Computed values

formula & space group & system & theory & density of states within about 0.2 eV of the Fermi energy [states/eV per atom] \\
\hline
Au1 Sb1 Sn2 (11-20) & R-3m, rhombohedral & 8.4 Å film & r²SCAN+SOC & 0.430 \\